According to HSE06 + SOC, electron transport in orthorhombic ZnGeAsP (#24) has a Seebeck coefficient at 900 K and a carrier concentration of 1e+18 cm⁻³ of -684 μV/K, a Seebeck coefficient at 900 K and a carrier concentration of 1e+19 cm⁻³ of -486 μV/K, a Seebeck coefficient at 900 K and a carrier concentration of 1e+20 cm⁻³ of -294 μV/K and a Seebeck coefficient at 900 K and a carrier concentration of 1e+21 cm⁻³ of -130 μV/K.